| compound | space group | system | functional | median free path (heat carriers) [nm] | median speed (heat carriers) [km/s] | median lifetime (heat carriers) [ps] |
|---|---|---|---|---|---|---|
| Cu2Mg11O13 | C2/m | at 300 K | DFT (r2SCAN) | 44 | 4.5 | 10 |